Calculated properties

| Compound | Symmetry | System | Functional | Remark | Result | measured |
|---|---|---|---|---|---|---|
| YScPtAu | P4mm | 197Au Mössbauer spectrum | r²SCAN | - | quadrupole splitting (Au) -0.50 mm/s; field gradient Vzz (Au) -4.74 ×10²¹ V/m²; field gradient's asymmetry (Au) 0.00 | - |
| CuAuSn6 | C2/m | 197Au Mössbauer spectrum | r²SCAN | - | quadrupole splitting (Au) 0.88 mm/s; field gradient Vzz (Au) 8.15 ×10²¹ V/m²; field gradient's asymmetry (Au) 0.33 | - |
| Y2IrAu3Al4 | P-4m2 | - | r²SCAN | - | field gradient Vzz (Ir) -16.0 ×10²¹ V/m²; field gradient's asymmetry (Ir) 0.00; quadrupole coupling size (Ir) 316 MHz; highest NQR line (Ir) 158 MHz | - |
| LaAu2Al5 | Immm | - | r²SCAN | - | field gradient Vzz (Au) -1.20 ×10²¹ V/m²; field gradient's asymmetry (Au) 0.44 | - |
| thortveitite-type Sc<sub>2</sub>Si<sub>2</sub>O<sub>7</sub> | - | scandium interstitial, in the growth that favours it most | r2SCAN with HSE06 band edges | further charges may be stable | formation energy with Fermi level at valence band top (charge +1) -0.18 eV | - |
| Ca1 K4 O12 U3 | Im-3m | - | GW (G0W0@r2SCAN) | - | theoretical band gap 4.0 eV | - |
| Ba1 Sn1 Zn1 | P6<sub>3</sub>/mmc | - | r2SCAN + spin-orbit coupling | The undoped crystal's own electrons and holes change the coefficient by 10 μV/K or more up to 10²⁰ per cm³ at 300 K, up to 10²⁰ at 600 K and up to 10²¹ at 900 K, and the second set's often at heavier doping and lower temperature too. Those values, of which some even have their sign reversed, hang on the overlap, and on giving electrons and holes the same relaxation time. r2SCAN can close a real gap | undoped Seebeck coefficient (300 K) -6 μV/K; undoped Seebeck coefficient (600 K) -9 μV/K; undoped Seebeck coefficient (900 K) -9 μV/K | - |
| C<sub>17</sub>H<sub>13</sub>FO<sub>4</sub>S | P-1 | - | r2SCAN+rVV10 shifted to the HSE06 gap | - | Abbe number 7.6 | - |
| Bi2 O1 S1 Sr5 | P4/mmm | - | r2SCAN + spin-orbit coupling | The undoped crystal's own electrons and holes change the coefficient by 10 μV/K or more up to 10¹⁸ per cm³ at 900 K, and the second set's often at heavier doping and lower temperature too. Those values hang on the gap, and on giving electrons and holes the same relaxation time. r2SCAN usually makes a gap too narrow. HSE06 gives these bands a gap of 0.90 eV | undoped conductivity over relaxation time (a, 300 K) 1.5e-06 ×10¹⁸ per Ω m s; undoped conductivity over relaxation time (c, 300 K) 1.8e-07 ×10¹⁸ per Ω m s | - |
| LiNbO3-type PbZnO<sub>3</sub> | - | - | GW (G0W0@HSE06) | - | theoretical band gap 1.8 eV | - |
| Au1 Pd6 Ti2 | C2/m | - | r²SCAN | - | quadrupole coupling size (Au) 294 MHz; highest NQR line (Au) 150 MHz | - |
| Cu2 Mn1 Se4 | Imma | - | r2SCAN + spin-orbit coupling | - | magnetic anisotropy constant 0.050 MJ/m³; magnetic anisotropy energy 0.043 meV per magnetic atom; magnetic anisotropy field 0.54 T; magnetic hardness parameter 1.07; bound on the energy product 11 kJ/m³ | - |
| Os1 Pr3 | Pnma | Os-189 Moessbauer spectrometry | r²SCAN | - | quadrupole coupling (Os) 9.75 mm/s; field gradient Vzz (Os) 13.7 ×10²¹ V/m²; field gradient's asymmetry (Os) 0.69 | - |
| As2 Cu1 Fe2 H2 O10 | P-1 | at 300 K | r2SCAN+U | - | lattice thermal conductivity within one 100 nm grain (b) 4.5 W/(m K); lattice thermal conductivity within one 100 nm grain (c) 3.4 W/(m K) | - |
| Ca1 In1 Ir1 Sn1 | C2/m | - | r²SCAN | - | field gradient Vzz (Ir) -6.76 ×10²¹ V/m²; field gradient's asymmetry (Ir) 0.77 | - |
| rutile SnO2 | P42/mnm | neutral Sn vacancy, Sn-rich | r²SCAN | - | formation energy 12.4 eV | - |
| Nb4Ru5Ir | P-1 | 193Ir Mössbauer spectrum | r²SCAN | - | quadrupole splitting (Ir) 1.47 mm/s; field gradient Vzz (Ir) 9.10 ×10²¹ V/m²; field gradient's asymmetry (Ir) 0.52 | - |
| SbP5 | Cm | - | r2SCAN+rVV10 and r2SCAN | - | electron polaron mass 0.40 m_e | - |
| B1 Ba3 O3 P1 | P6<sub>3</sub>/mmc | carbon atom occupying a phosphorus lattice site | r2SCAN with HSE06 band edges | - | transition level above valence band (+2/+1) 0.17 eV | - |
| Au1 Rb1 S3 | C2/c | - | r2SCAN+rVV10 | - | quadrupole coupling size (Au) 738 MHz; highest NQR line (Au) 370 MHz | - |
| SrPO3F | P21/c | at 600 K | r²SCAN | - | median free path (heat carriers) 4.3 nm; median lifetime (heat carriers) 1.7 ps | - |
| N1 Sb1 Sr3 | P6<sub>3</sub>/mmc | n-type conduction | HSE06 + spin-orbit coupling | - | Seebeck coefficient at 300 K (doping 1e+18 per cm³) -478 μV/K; Seebeck coefficient at 300 K (doping 1e+19 per cm³) -286 μV/K; Seebeck coefficient at 300 K (doping 1e+20 per cm³) -121 μV/K; Seebeck coefficient at 300 K (doping 1e+21 per cm³) -26 μV/K | - |
| Sb2 Sn2 Te5 | P-3m1 | holes | r2SCAN + spin-orbit coupling | The undoped crystal's own electrons and holes change the coefficient by 10 μV/K or more up to 10¹⁹ per cm³ at 300 K, up to 10²⁰ at 600 K and up to 10²⁰ at 900 K, and the second set's often at heavier doping and lower temperature too. Those values hang on the overlap, and on giving electrons and holes the same relaxation time. r2SCAN can close a real gap | Seebeck coefficient at 600 K (doping 1e+21 per cm³) 31 μV/K | - |
| Ag1 Au1 F6 | P312 | - | r²SCAN | - | rms displacement along one axis at 298 K (Ag) 0.112 Å; rms displacement along one axis at 298 K (Au) 0.109 Å; rms displacement along one axis at 298 K (F) 0.162 Å | - |
| SbP3O9 | C2221 | - | r²SCAN | - | electron Frohlich coupling 6.93 | - |
| Ba1 Sr2 Te3 | P-3m1 | - | HSE06 + spin-orbit coupling | - | undoped carriers of each sign (900 K) 2e+14 per cm³ | - |
| As1 Ga3 Se1 Te2 | Cm | - | r2SCAN+rVV10 and r2SCAN | - | hole polaron mass 0.44 m_e | - |
| Cr1 Fe11 Y1 | Imm2 | - | r2SCAN + spin-orbit coupling | - | magnetic anisotropy constant 0.38 MJ/m³; magnetic anisotropy energy 0.034 meV per magnetic atom; magnetic anisotropy field 0.58 T; magnetic hardness parameter 0.42; bound on the energy product 494 kJ/m³ | - |
| monazite LaPO<sub>4</sub> | - | - | GW (G0W0@r2SCAN) | - | theoretical band gap 8.7 eV | band gap 8.7 eV |
| Mo<sub>2</sub>C(101) (ζ-Fe2N type)–Os(0001) interface | - | - | r2SCAN+rVV10 | - | work of separation 4.32 J/m²; work of adhesion (at most twice the metal's surface energy) 4.32 J/m²; contact angle 76 degrees | - |
| Ca1 Ir1 Mg3 | P2<sub>1</sub>/m | - | r²SCAN | - | quadrupole coupling size (Ir) 293 MHz; highest NQR line (Ir) 150 MHz | - |
| amorphous SiO2 on Si(001) | - | - | r2SCAN with HSE06 band edges | the glass was annealed by switching bonds; this method missed its lab check | hole barrier 3.58 eV; photoemission threshold 3.59 eV | the interface of Si with SiO2: valence band offset 4.6 eV (Si's edge is the higher, approximate, gate oxide on Si) |